Computed values

- Ge2SiN4 in I-42d, +3% uniaxial strain along [100], other dimensions held: HSE06@PBE computed direct gap Eg,dir 3.480 eV
- rhombohedral Sc₂InAlN₄ in R-3m, rhombohedral: GGA-PBEsol lowest optical-branch frequency at the BZ center (negative for an imaginary mode) 118.9 cm-1, mean electronic dielectric constant ε∞ 8.518, long-wavelength index of refraction (isotropic average) 2.918, optical anisotropy Δn (ne − no) -0.038
- tetragonal BaAu₂O₄ in I4₁/a, tetragonal: r²SCAN computed band gap Eg 1.78 eV
- monoclinic In₄AlN₃Sb₂ in Cm, monoclinic: GGA-PBE computed band gap Eg 0.00 eV
- orthorhombic ordered Hf₀.₂₅Ti₀.₇₅N in Cmmm, orthorhombic, +0.75% shear, axes [100] and [010]: GFN1-xTB (tight binding) strain energy Es 0.185 meV per atom, stress in shear 0.834 GPa
- rhombohedral Li₂PtPdZn₄ in R-3m, rhombohedral, under uniaxial strain of -1% in the [11-20] direction: MACE-MPA-0 (machine-learned potential) strain energy Es 0.102 meV per atom, uniaxial stress (+ tensile, − compressive) -0.217 GPa
- orthorhombic ordered Ge₀.₅Si₀.₅O₂ in C222₁, orthorhombic, under uniaxial strain of -1% in the [001] direction: GGA-PBEsol εs 4.9
- hexagonal ZnO in P6₃/mmc, hexagonal: PBE+D3(BJ) ΔE relative to the ZB phase 266.9 meV per atom
- monoclinic Al₂TaBiO₈ in P2, monoclinic: GGA-PBE (remark: doubtful) mh* (harmonic average over directions) 1.368 mₑ
- trigonal Cd₂Zn₂S₃Se in P3m1, trigonal, under biaxial strain of +1.5% in the (0001) plane: Stillinger-Weber (force field) lowest optical-branch frequency at the BZ center (negative for an imaginary mode) 31.45 cm-1
- Sr2HfTiO6 in Amm2, -2% uniaxial strain along [010]: GGA-PBE volume 13.3 Å3/atom
- tetragonal RbCuScN₂ in P-4m2, tetragonal: GGA-PBE near-Fermi-level density of states (DOS, window half-width ≈ 0.2 eV) 0.530 states/eV per atom, spin polarisation in the vicinity of the Fermi level 21.83 %, largest on-site spin moment 0.227 Bohr magnetons